First-principles data

compound, space group, case, theory, remark, result
SrPb6Cu2S8, C222, -, r²SCAN, -, net magnetic moment 0.00 μB/atom
RbTaTeO6, No. 74, "neutral oxygen vacancy (V_{O}), O-rich", r²SCAN, -, formation energy 2.55 eV
potassium tungsten oxide KWO3, No. 63, -, r²SCAN, -, density 6.62 g/cm³; energy above competing phases 138 meV/atom; cohesive energy 5.66 eV/atom; states at Fermi level 0.16 per eV per atom
magnesium zirconium oxide MgZrO3, No. 161, "(11-20) surface plane, against: SiC", r²SCAN, -, semilocal ionisation energy 7.45 eV; semilocal electron affinity 2.07 eV
ruthenium iridium boride RuIr3B2, No. 194, -, "a learned potential, on a structure that the potential relaxed and DFT didn't", -, "volume by a learned potential, on a structure that it relaxed and DFT didn't 11.51 Å³ per atom; formation energy by a learned potential, on a structure that it relaxed and DFT didn't -0.156 eV per atom; energy above rivals by a learned potential, on a structure that it relaxed and DFT didn't 36 meV per atom"
BaMn(SO4)2, No. 150, -, r2SCAN+U, -, volume 14.4 Å³/atom
Ta2NiAs, P21/m, (100) surface, RPBE, -, adsorption energy of COOH by RPBE -1.34 eV; adsorption energy of HCOO by RPBE -2.02 eV; adsorption energy of COOH less that of HCOO by RPBE 0.67 eV
strontium lutetium copper sulfide SrLuCuS3, No. 63, -, r²SCAN, -, formation energy -1.92 eV/atom
Sc6Ta3C6S2Br, No. 194, -, r²SCAN, -, formation energy -1.23 eV/atom
manganese rhodium germanide MnRhGe, No. 62, (201) surface plane, r²SCAN, -, work function 4.39 eV
molybdenum oxide Mo5O12, No. 167, -, r2SCAN+U, -, density 3.46 g/cm³; energy above competing phases 4 meV/atom
K2Ba3F8, P-3m1, (0001) surface, r2SCAN+rVV10, -, surface energy 0.23 J/m2
TaNClF, C2/m, -, HSE, -, computed band gap 3.48 eV
(111)-oriented KSbO3-type Bi3Ir3O11 surface, -, -, r²SCAN, -, work function 5.37 eV
barium osmium boride BaOs2B2, No. 70, -, r²SCAN, -, formation energy -0.12 eV/atom
TiAl12, I4/m, -, r²SCAN, -, formation energy -0.11 eV/atom
calcium platinum oxide Ca2Pt3O8, No. 166, -, r²SCAN, -, formation energy -1.54 eV/atom
hafnium titanium nitride Hf5TiN6, No. 12, -, r²SCAN, -, net magnetic moment 0.00 μB/atom
actinium rhodium oxide AcRhO3, No. 62, (001) surface plane, r2SCAN+rVV10, about 1.1 eV less on a face of like energy, semilocal ionisation energy 4.58 eV; semilocal electron affinity 3.88 eV
gadolinium oxide GdO, No. 164, -, r2SCAN+rVV10, the magnetic order is undecided, net magnetic moment 0.00 μB/atom
aluminum chromium oxide Al3CrO6, No. 11, -, r2SCAN+U, -, computed band gap 3.71 eV
lithium manganese palladium sulfide LiMnPd14S16, No. 8, (10-1) surface plane, r²SCAN, -, surface energy 0.88 J/m2
NiPt2Sn6, P4bm, -, r²SCAN, -, volume 21.3 Å³/atom
La2CuGaO6, R-3, -, r²SCAN, -, formation energy -2.58 eV/atom
pyrite-type PtAs2, -, -, GGA-PBEsol, -, mean surface energy of the equilibrium shape 1.39 J/m²; flatness of the equilibrium shape 1; elongation of the equilibrium shape 1; sphericity of the equilibrium shape 0.92; formation energy of a 5 nm particle -0.349 eV per atom
Ta48CrSi15, P1, -, r²SCAN, the magnetic order is undecided, largest atomic moment 2.18 μB; magnetisation 0.02 T; size of the spin polarisation at Fermi level 0.00 %; lead of parallel spins over the best other order 0.0 meV per magnetic atom
luzonite-type In3GaAs4, P-43m, -, HSE, -, volume 27.0 Å³/atom
TlGeS, No. 164, -, HSE, -, computed band gap 0.38 eV
Ba2ZnGaAsO3, No. 129, -, HSE06+D3, -, computed band gap 0.77 eV
Sc23MoSe24S24, P1, -, r²SCAN, -, bulk modulus 55 GPa
CuV2O6, P-1, -, r2SCAN+U, -, density 3.92 g/cm³; energy above competing phases -6 meV/atom
Hf3Zr3Mo4N6S8Br4F2, No. 146, -, r²SCAN, -, volume 19.2 Å³/atom